{"formula": "MoOCl₃ on Mo(110) with 10.7 preadsorbed H atoms per nm²", "case": "slab area 1.12 × 10⁻¹⁴ cm² per cell", "xc": "rev-vdW-DF2", "remark": "it may split as it lands", "minimum Mo-Mo bond length between adsorbate and surface [Å]": 2.39, "nearest-neighbour Cl_ads–Mo_surf distance [Å]": 2.58, "nearest-neighbour O_ads–Mo_surf distance [Å]": 2.08, "maximum Mo-Cl bond length within the adsorbate [Å]": 2.57, "d(Mo–O) in the adsorbate [Å]": 2.07}
{"formula": "Mo₂N(001) slab (β phase, Mo/N termination) with Mo(HBr)NBr₃ adsorbed", "xc": "rev-vdW-DF2", "remark": "some starts fell apart, so it may be short-lived", "minimum Mo-Mo bond length between adsorbate and surface [Å]": 2.85, "nearest-neighbour Br_ads–Mo_surf distance [Å]": 2.60, "nearest-neighbour N_ads–Mo_surf distance [Å]": 2.04, "maximum Mo-Br bond length within the adsorbate [Å]": 2.95, "d(Br–H) in the adsorbate [Å]": 1.44, "d(Mo–N) in the adsorbate [Å]": 1.73}